Compound, Symmetry, Case, Method, Remark, Result
Al₂La, "Fd3̄m, No. 227", "randomly distributed La_Al substitutional defects, c = 5.9/100 per lattice site, or 9% relative to Al sites only", r2SCAN on PBEsol geometries, from only two cells, density of states at the Fermi level 0.58 states/(eV atom)
hexagonal lanthanum oxide, "P3̄m1, No. 164", "Zr–H complex (Zr_{La}–Hᵢ), charge +2, on the O site with 4 La at 2.37 to 2.45 Å, atom: Zr with 5 O at 2.03 to 2.14 Å and 1 H at 2.51 Å, part of the defect", PBEsol ΔSCF on r2SCAN geometries, "such values missed their lab check, which had only other elements", Zr 3d BE shift referenced to the zirconium-on-lanthanum defect with charge +1 -0.09 eV
product complex (PC) for the ligand exchange Zr(CH₃)₂F₂(g) + Al(CH₃)₃(g) → Zr(CH₃)₃F(g) + Al(CH₃)₂F(g), -, spin singlet, ωB97M-V//ωB97X-D3(BJ), not checked against measurements, ΔH_298 with respect to the isolated reactants -105.8 kJ mol⁻¹
B₂H₆ on the bare Cu₂O(111) surface, -, "molecular adsorption, coverage 0.81 nm⁻²", r2SCAN+rVV10, "not checked against measurements; at best metastable, as a reacted form is lower in r2SCAN+rVV10", E_ads (negative for stable adsorption) -0.79 eV
bare TiN(111) with Ti as the outermost layer, -, "etch step HF(g) → F (on 3 Ti) + H (on 3 Ti) (HF breaking its H-F bond), cell area 0.93 nm²", rev-vdW-DF2//r2SCAN+rVV10, not checked against measurements; its electronic state is in doubt; r2SCAN+rVV10's magnetism here may be an artefact, "intrinsic barrier from the adsorbed state 0.00 eV; energy of the transition state relative to the isolated reactants -0.47 eV; Eb,rev 3.15 eV"
Al_Ga near the a-Al₂O₃/a-InGaZnO₄ interface, -, "distance to interface 2 = 0.3 Å, in a-InGaZnO₄, O coordination number 5", HSE06 hybrid DFT, one site in one model; involves a charge at which the stack's own anions bond to each other; not converged with the cell's size; this method missed its lab check; includes rebonding, "mass-weighted atomic displacement on charge capture or emission, ΔQ (+2/0) 15.8 amu^½ Å"
free-standing (111) slab of polar orthorhombic (Pca21) ZrO₂ with 5 cation layers, -, "polarization along c, fluorine substituted for oxygen 2:1 on both surfaces, 4 O replaced per surface per 46 Å² cell", one-shot HSE06 on r2SCAN+rVV10 orbitals and geometries, not checked against measurements; includes the effect of the field from its faces' net charge, "slab excess energy over the bulk crystal and isolated HF and H₂O at 0 K, divided by the combined area of both faces -1.068 J/m²; relative energy (references: monoclinic P21/c bulk, free HF and free H₂O, 0 K) -242.5 meV per cation; ΔE per O → 2 F exchange vs. the bare slab (HF in, H₂O out, negative if favorable) -1.652 eV"
"hydroxylated monoclinic HfO2(001), with 7.6 bridging OH per nm²", -, "surface O atom (bonded to H and 2 Hf, and to Ta of the adsorbate; 0.1 Å above the adsorbate-free surface's top heavy atom) beside the adsorbed product of the step O-H* + Ta(NtBu)(NEt2)3 → O-Ta(NtBu)(NEt2)2* + HNEt2, coverage 0.95 per nm²", HSE06 ΔSCF on r2SCAN+rVV10 geometries, "its lab check passed, but had no case like this; the product may have lower forms", "O 1s BE (vs. E_vac of the adsorbate-free surface, one-point calibration to experiment) 537.30 eV; EB(O 1s) − EB(substrate O 1s) 1.99 eV"
Sn substituting for Ti at the (113) twin boundary in C54 TiSi2, -, "substituting for Ti 2.0 Å from the boundary plane, one solute atom per 0.72 nm², with a the shortest axis and c the longest", r2SCAN meta-GGA, not checked against measurements, "bulk-to-segregation-site energy difference for the solute, substitutional in bulk TiSi₂ as reference (negative = exothermic segregation) -0.51 eV"
1T-hafnium disulfide, -, C dopant on a Hf site (C_{Hf}), r2SCAN+rVV10 with HSE06 band edges, a charge may not be stable, charge-state transition level (2+/0) referenced to the VBM 0.26 eV; charge-state transition level (2+/0) under the CBM 1.59 eV
lead zirconate, "Pbam, No. 55", "Mo dopant on a Pb site (Mo_{Pb}), 4h Wyckoff site, 8 O neighbours, mean distance 2.73 Å", r2SCAN meta-GGA, this charge state isn't settled, "nearest-neighbor Mo-O distance (charge state +1) 2.08 Å; off-center distance of the Mo dopant, charge state +1 0.76 Å; nearest-neighbor Mo-O distance (charge state 0) 2.08 Å; off-center distance of the Mo dopant, charge state 0 1.19 Å; nearest-neighbor Mo-O distance (charge state -1) 2.08 Å; off-center distance of the Mo dopant, charge state -1 1.25 Å"
reactant complex of the gas-phase ligand exchange Rh(EtCp)(cod) + Al(CH3)3 → Rh(CH3)(cod) + Al(EtCp)(CH3)2, -, "singlet; cod: 1,5-cyclooctadiene", ωB97X-D3(BJ), -, r(Al–C) for the bond made in the reaction 2.48 Å; Mayer bond order for the aluminum–carbon bond established in the course of the reaction 0.27
slab of Ge(111) whose top-layer atoms are each capped with one H, -, "etch step (*Ge)GeH3 + HCl(g) → *GeH + GeH3Cl(g) (HCl breaking the last Ge-Ge back bond), in-plane cell area of 1.25 nm²", r2SCAN+rVV10, -, newly formed Ge–H bond distance in the product state 1.54 Å
the gas-phase protolysis SiHCl3 + HBr → SiHBrCl2 + HCl, -, -, r2SCAN-D4//ωB97X-D3(BJ), -, molar reaction enthalpy ΔrH at T = 298 K 7.3 kJ mol⁻¹
RuTi, Pm-3m, "C trapped at a vacancy of Ti, C next to 4 Ru and 1 Ti, including the vacancy's formation, C taken from diamond, removed Ti referred to the pure element", r2SCAN+rVV10 on rescaled r2SCAN geometries, not checked against measurements, solution energy E_sol excluding zero-point energy 5.01 eV
amorphous Al2O3 on monolayer WSe2, -, O atom (bonded to 2 Al at 1.71 to 1.75 Å with an angle of 132°; 0.0 Å from the defect's centre; 1.3 Å into the amorphous Al2O3 from the interface) at an O dangling bond (backed by two Al) (charge -1; 1.3 Å into the amorphous Al2O3 from the interface) in a stack, r2SCAN ΔSCF on HSE06+D3(BJ) geometries, atoms' shifts narrowly missed their lab check; one small model of the interface, "O 1s BE shift (reference: mean peak position inside the amorphous Al₂O₃, defect absent) -2.27 eV"